Calculated properties

Calculations on palladium (#225) (stretched along [110], otherwise unconstrained) with r²SCAN (remark: a lower, probably false magnetic state was set aside; run without spin, though a magnetic state lies lower at the highest stress) yield a transverse strain ε_[001] under an applied tensile strain of 12.5% of -11.8 %.